DFT results

Sr-Au-Zn-Al compound SrAu2ZnAl in I-4m2, No. 119 by r2SCAN -> plasma energy 5.79 eV, square root of the mean-square Fermi velocity 7.59 ×10⁵ m/s, interconnect figure of merit ρλ 12.1 ×10⁻¹⁶ Ω m², minimum plasma frequency 4.14 eV, Drude plasma energy (maximum over directions) 6.46 eV, resistivity–mean free path product along the best axis 9.50 ×10⁻¹⁶ Ω m²
Pd3NiTi2HfAs4 in Pm, No. 6 by r2SCAN -> plasma energy 1.00 eV, square root of the mean-square Fermi velocity 2.24 ×10⁵ m/s, interconnect figure of merit ρλ 116 ×10⁻¹⁶ Ω m², minimum plasma frequency 0.80 eV, Drude plasma energy (maximum over directions) 1.11 eV, resistivity–mean free path product along the best axis 87.0 ×10⁻¹⁶ Ω m²
Y-Ti-Zn compound YTiZn4 in F-43m, No. 216 by r2SCAN -> plasma energy 4.24 eV, square root of the mean-square Fermi velocity 4.80 ×10⁵ m/s, interconnect figure of merit ρλ 14.8 ×10⁻¹⁶ Ω m², transport spin polarization -58 %
Y5Mg4In in P4/mmm by r2SCAN -> plasma energy 2.88 eV, square root of the mean-square Fermi velocity 3.17 ×10⁵ m/s, interconnect figure of merit ρλ 21.0 ×10⁻¹⁶ Ω m², minimum plasma frequency 2.08 eV, Drude plasma energy (maximum over directions) 3.20 eV, resistivity–mean free path product along the best axis 17.0 ×10⁻¹⁶ Ω m²
CrB-type PtZr by r2SCAN -> plasma energy 3.90 eV, square root of the mean-square Fermi velocity 5.39 ×10⁵ m/s, interconnect figure of merit ρλ 18.2 ×10⁻¹⁶ Ω m², minimum plasma frequency 3.35 eV, Drude plasma energy (maximum over directions) 4.66 eV, resistivity–mean free path product along the best axis 12.9 ×10⁻¹⁶ Ω m²
Sc4Pd5Zn in P4/mmm by r2SCAN -> plasma energy 5.22 eV, square root of the mean-square Fermi velocity 5.92 ×10⁵ m/s, interconnect figure of merit ρλ 11.2 ×10⁻¹⁶ Ω m², minimum plasma frequency 4.27 eV, Drude plasma energy (maximum over directions) 5.64 eV, resistivity–mean free path product along the best axis 10.1 ×10⁻¹⁶ Ω m²
Nb12Ga3Si (niobium gallium silicide) in Pmmm, No. 47 by r2SCAN -> plasma energy 3.53 eV, square root of the mean-square Fermi velocity 2.39 ×10⁵ m/s, interconnect figure of merit ρλ 10.5 ×10⁻¹⁶ Ω m², minimum plasma frequency 3.48 eV, Drude plasma energy (maximum over directions) 3.62 eV, resistivity–mean free path product along the best axis 10.1 ×10⁻¹⁶ Ω m²
Sr-La-Ir compound Sr3LaIr8 in R3m, No. 160 by r2SCAN -> plasma energy 3.22 eV, square root of the mean-square Fermi velocity 3.31 ×10⁵ m/s, interconnect figure of merit ρλ 18.3 ×10⁻¹⁶ Ω m², minimum plasma frequency 3.02 eV, Drude plasma energy (maximum over directions) 3.31 eV, resistivity–mean free path product along the best axis 17.7 ×10⁻¹⁶ Ω m²
Ti-Ta-Nb compound Ti2TaNb3 in P-1, No. 2 by r2SCAN -> plasma energy 4.06 eV, square root of the mean-square Fermi velocity 2.83 ×10⁵ m/s, interconnect figure of merit ρλ 9.25 ×10⁻¹⁶ Ω m², minimum plasma frequency 3.73 eV, Drude plasma energy (maximum over directions) 4.36 eV, resistivity–mean free path product along the best axis 8.12 ×10⁻¹⁶ Ω m²
CoTe2I in P-1, No. 2 by r2SCAN+rVV10 -> plasma energy 2.79 eV, square root of the mean-square Fermi velocity 4.02 ×10⁵ m/s, interconnect figure of merit ρλ 27.6 ×10⁻¹⁶ Ω m², minimum plasma frequency 1.27 eV, Drude plasma energy (maximum over directions) 3.73 eV, resistivity–mean free path product along the best axis 17.0 ×10⁻¹⁶ Ω m²
Sr-Ir-Pt compound Sr6IrPt in Amm2, No. 38 by r2SCAN+rVV10 -> plasma energy 2.46 eV, square root of the mean-square Fermi velocity 3.77 ×10⁵ m/s, interconnect figure of merit ρλ 32.6 ×10⁻¹⁶ Ω m², minimum plasma frequency 1.92 eV, Drude plasma energy (maximum over directions) 2.80 eV, resistivity–mean free path product along the best axis 27.8 ×10⁻¹⁶ Ω m²
Er2Fe17C3 in R-3m by r2SCAN -> plasma energy 2.16 eV, square root of the mean-square Fermi velocity 2.01 ×10⁵ m/s, interconnect figure of merit ρλ 24.3 ×10⁻¹⁶ Ω m², minimum plasma frequency 2.06 eV, Drude plasma energy (maximum over directions) 2.34 eV, resistivity–mean free path product along the best axis 22.2 ×10⁻¹⁶ Ω m²
Ti-Co-Ni-In compound TiCoNiIn in F-43m, No. 216 by r2SCAN -> plasma energy 3.00 eV, square root of the mean-square Fermi velocity 4.39 ×10⁵ m/s, interconnect figure of merit ρλ 25.7 ×10⁻¹⁶ Ω m², transport spin polarization 98 %
Cr3RhP4 (chromium rhodium phosphide) in Pm, No. 6 by r2SCAN -> plasma energy 1.83 eV, square root of the mean-square Fermi velocity 1.86 ×10⁵ m/s, interconnect figure of merit ρλ 30.1 ×10⁻¹⁶ Ω m², minimum plasma frequency 1.57 eV, Drude plasma energy (maximum over directions) 2.07 eV, resistivity–mean free path product along the best axis 25.9 ×10⁻¹⁶ Ω m²
Ta3AlN (tantalum aluminum nitride) in Cmcm, No. 63 by r2SCAN -> plasma energy 4.38 eV, square root of the mean-square Fermi velocity 5.05 ×10⁵ m/s, interconnect figure of merit ρλ 14.0 ×10⁻¹⁶ Ω m², minimum plasma frequency 3.37 eV, Drude plasma energy (maximum over directions) 5.63 eV, resistivity–mean free path product along the best axis 9.19 ×10⁻¹⁶ Ω m²
Ti-Pd-Cu compound TiPdCu4 in F-43m, No. 216 by r2SCAN -> plasma energy 2.52 eV, square root of the mean-square Fermi velocity 3.35 ×10⁵ m/s, interconnect figure of merit ρλ 28.3 ×10⁻¹⁶ Ω m²
Zr5S4 (zirconium sulfide) in I4/m, No. 87 by r2SCAN -> plasma energy 2.30 eV, square root of the mean-square Fermi velocity 2.37 ×10⁵ m/s, interconnect figure of merit ρλ 24.7 ×10⁻¹⁶ Ω m², minimum plasma frequency 2.24 eV, Drude plasma energy (maximum over directions) 2.34 eV, resistivity–mean free path product along the best axis 24.2 ×10⁻¹⁶ Ω m²
CrMn4Ga in C2/m by r2SCAN -> plasma energy 3.22 eV, square root of the mean-square Fermi velocity 3.45 ×10⁵ m/s, interconnect figure of merit ρλ 17.5 ×10⁻¹⁶ Ω m², minimum plasma frequency 1.84 eV, Drude plasma energy (maximum over directions) 4.22 eV, resistivity–mean free path product along the best axis 11.1 ×10⁻¹⁶ Ω m²
La3TeS2 in P-3m1, No. 164 by r2SCAN+rVV10 -> plasma energy 3.69 eV, square root of the mean-square Fermi velocity 5.23 ×10⁵ m/s, interconnect figure of merit ρλ 19.9 ×10⁻¹⁶ Ω m²
YPt3P in P4mm by r2SCAN -> plasma energy 4.05 eV, square root of the mean-square Fermi velocity 5.26 ×10⁵ m/s, interconnect figure of merit ρλ 16.8 ×10⁻¹⁶ Ω m², minimum plasma frequency 3.97 eV, Drude plasma energy (maximum over directions) 4.20 eV, resistivity–mean free path product along the best axis 16.8 ×10⁻¹⁶ Ω m²
Mo-Mn-Fe compound MoMnFe in Imma, No. 74 by r2SCAN -> plasma energy 3.42 eV, square root of the mean-square Fermi velocity 2.54 ×10⁵ m/s, interconnect figure of merit ρλ 11.8 ×10⁻¹⁶ Ω m², minimum plasma frequency 3.07 eV, Drude plasma energy (maximum over directions) 3.82 eV, resistivity–mean free path product along the best axis 9.76 ×10⁻¹⁶ Ω m²
Ba-Zn-Ga compound BaZnGa in C2/m, No. 12 by r2SCAN -> plasma energy 3.44 eV, square root of the mean-square Fermi velocity 4.87 ×10⁵ m/s, interconnect figure of merit ρλ 22.4 ×10⁻¹⁶ Ω m², minimum plasma frequency 2.72 eV, Drude plasma energy (maximum over directions) 3.78 eV, resistivity–mean free path product along the best axis 18.1 ×10⁻¹⁶ Ω m²
Ni3RhSe6 (nickel rhodium selenide) in R3, No. 146 by r2SCAN -> plasma energy 1.19 eV, square root of the mean-square Fermi velocity 1.89 ×10⁵ m/s, interconnect figure of merit ρλ 75.6 ×10⁻¹⁶ Ω m², minimum plasma frequency 1.13 eV, Drude plasma energy (maximum over directions) 1.29 eV, resistivity–mean free path product along the best axis 70.9 ×10⁻¹⁶ Ω m²
anti-Th3P4-type Gd4Sb3 by r2SCAN+rVV10 -> plasma energy 0.78 eV, square root of the mean-square Fermi velocity 2.07 ×10⁵ m/s, interconnect figure of merit ρλ 185 ×10⁻¹⁶ Ω m², transport spin polarization 100 %